| Formula | System | Theory | Remark | Result |
|---|---|---|---|---|
| adlayer of TaCp on Si-terminated TaSi2(10-12) | supercell area of 2.04 nm² | optB88-vdW//rev-vdW-DF2 | not checked against measurements; a forced packing, past saturation | mean formation energy per adsorbate at 3.9 per nm², against Ta(s), CH$_{4}$(g) and H$_{2}$(g) 4.50 eV |
| adsorbed layer of I atoms on Ru(0001) | supercell area of 1.02 nm² | optB88-vdW//rev-vdW-DF2 | - | average formation energy per adsorbate with respect to I2 gas, 6.9 adsorbates/nm² -2.16 eV; average formation energy per adsorbate with respect to I2 gas, 7.9 adsorbates/nm² -1.83 eV; average formation energy per adsorbate with respect to I2 gas, 8.8 adsorbates/nm² -1.59 eV |
| SiH overlayer on Mo(321) | supercell area of 1.11 nm² | rev-vdW-DF2 | at best metastable in rev-vdW-DF2 | mean energy of formation per adsorbate from SiH$_{4}$(g) and H$_{2}$(g) at 16.2 per nm² -0.90 eV |
| SiH adlayer on Si-terminated C54-TiSi$_{2}$(111) | supercell area of 1.36 nm² | rev-vdW-DF2 | not checked against measurements; the surface itself rearranges; lies above a mixture of thinner and denser layers in rev-vdW-DF2 | mean energy of formation per adsorbate from SiH$_{4}$(g) and H$_{2}$(g) at 2.2 per nm² -0.34 eV |